First-principles data

Calculations on CH3NH(ads) → CH3(ads) + NH(ads) on PtSi(011) with Si termination, axes b < a < c with harmonic transition-state theory on optB88-vdW//rev-vdW-DF2 (remark: the same calculation in rev-vdW-DF2 missed its lab check on barriers) yield a log10 k_fwd (s⁻¹) at 200 °C of -14.8, a log10 k_fwd (s⁻¹) at 300 °C of -10.0 and a log10 k_fwd (s⁻¹) at 400 °C of -6.6.
Calculations on the reaction Ru(C6H6)(chd)* → Ru(chd)* + C6H6* on Ru(0001) precovered with 7.5 O per nm² (1.59 nm² cell, chd: 1,3-cyclohexadiene) with harmonic transition-state theory on rev-vdW-DF2 (remark: this method missed its lab check on clean surfaces' barriers; DFT didn't follow the whole path; the saddle is mainly another motion than the bond's breaking; may be too fast, as any rise to the separated fragments isn't counted) yield a log10 k_fwd (s⁻¹) at 200 °C of 0.1, a log10 k_fwd (s⁻¹) at 300 °C of 2.3 and a log10 k_fwd (s⁻¹) at 400 °C of 3.8.